DFT (r2SCAN) run on In2AlN3 (space group P3m1), Si substituting for Al, 1 in 4 finished: unit cell dimension a = 3.372 Å, unit-cell parameter c = 8.432 Å, average distance from the dopant site to its 4 nearest neighbors = 1.848 Å, per-atom volume change ΔV/V0 = 0.020 %
DFT-PBEsol run on GeAsSe, substitutional gallium on the germanium site (site 1 of 2) in a sheet, doped with 25% gallium finished: unit cell dimension a = 5.049 Å, cell length b = 10.29 Å, separation of the outermost nuclei along the surface normal = 3.498 Å, average distance from the dopant site to its 4 nearest neighbors = 2.447 Å, relative change in area per atom = 1.434 %
DFT (r2SCAN) run on Ga4AlP5 (space group Imm2) finished: unit cell dimension a = 3.860 Å, cell length b = 19.30 Å, unit-cell parameter c = 5.456 Å, crystallographic density Dx = 3.765 g/cc, ⟨dNN⟩ = 2.361 Å, min. internuclear distance = 2.360 Å
DFT-PBE run on trigonal BeZnS2 (space group P3m1, no. 156), substitutional chlorine on the sulfur site (next to 3 Be and 1 Zn), (0001)-oriented, in-plane biaxial strain of -3%, 1 of 18 sites doped finished: unit cell dimension a = 3.531 Å, unit-cell parameter c = 6.165 Å, average distance from the dopant site to its 4 nearest neighbors = 2.405 Å, per-atom volume change ΔV/V0 = 0.808 %